Tc2N (P6_3/mmc) | Meep, on r2SCAN | polarization extinction ratio (PER) of the wire grid at 365 nm: 43.1 dB | TM transmittance of the wire-grid polarizer at 365 nm: 64 %
RuIr3O8 (Immm) | Meep, on r2SCAN | polarization extinction ratio (PER) of the wire grid at 365 nm: 13.7 dB | TM transmittance of the wire-grid polarizer at 365 nm: 74 %
Ba2CoO4 (Pnma) | Meep, on r2SCAN with the gap of HSE06 | polarization extinction ratio (PER) of the wire grid at 365 nm: 2.3 dB | TM transmittance of the wire-grid polarizer at 365 nm: 90 %
Re2N (P6_3/mmc) | Meep, on r2SCAN | polarization extinction ratio (PER) of the wire grid at 365 nm: 58.3 dB | TM transmittance of the wire-grid polarizer at 365 nm: 59 %
Sr7Bi23O40 (C2/m) | Meep, on r2SCAN+rVV10 | polarization extinction ratio (PER) of the wire grid at 365 nm: 6.2 dB | TM transmittance of the wire-grid polarizer at 365 nm: 84 %
Ba2ZnOsO6 (Fm-3m) | Meep, on r2SCAN | polarization extinction ratio (PER) of the wire grid at 365 nm: 11.7 dB | TM transmittance of the wire-grid polarizer at 365 nm: 74 %
Sc2Ru5B4 (Pbam) | Meep, on r2SCAN | polarization extinction ratio (PER) of the wire grid at 365 nm: 43.2 dB | TM transmittance of the wire-grid polarizer at 365 nm: 62 %
Y2Hf3N4 (P-3m1) | Meep, on r2SCAN | polarization extinction ratio (PER) of the wire grid at 365 nm: 10.5 dB | TM transmittance of the wire-grid polarizer at 365 nm: 71 %
Gd3BiO3 (C2/m) | Meep, on r2SCAN with the gap of HSE06 | polarization extinction ratio (PER) of the wire grid at 365 nm: 19.5 dB | TM transmittance of the wire-grid polarizer at 365 nm: 69 %
TiMnAs2 (P-3m1) | Meep, on r2SCAN | polarization extinction ratio (PER) of the wire grid at 365 nm: 28.6 dB | TM transmittance of the wire-grid polarizer at 365 nm: 65 %
Cu6Mn9O20 (C2/m), gap: HSE06, wavelength: 365, period: 100, width: 30, height: 150 | Meep, on r2SCAN+U with the gap of HSE06 | polarization extinction ratio (PER) of the wire grid at 365 nm: 10.3 dB | TM transmittance of the wire-grid polarizer at 365 nm: 71 %
PaSc3Ru3 (R3m) | Meep, on r2SCAN | polarization extinction ratio (PER) of the wire grid at 365 nm: 40.0 dB | TM transmittance of the wire-grid polarizer at 365 nm: 64 %
CaCd2 (Imma) | Meep, on r2SCAN | polarization extinction ratio (PER) of the wire grid at 365 nm: 14.2 dB | TM transmittance of the wire-grid polarizer at 365 nm: 58 %
InRuO4 (P2/c), gap: own, wavelength: 365, period: 100, width: 30, height: 150 | Meep, on r2SCAN | polarization extinction ratio (PER) of the wire grid at 365 nm: 14.2 dB | TM transmittance of the wire-grid polarizer at 365 nm: 70 %
orthorhombic YNiO3 | Meep, on r2SCAN with the gap of HSE06 | polarization extinction ratio (PER) of the wire grid at 365 nm: 10.5 dB | TM transmittance of the wire-grid polarizer at 365 nm: 60 %
SrAlSi (P-6m2) | Meep, on r2SCAN | polarization extinction ratio (PER) of the wire grid at 365 nm: 34.2 dB | TM transmittance of the wire-grid polarizer at 365 nm: 64 %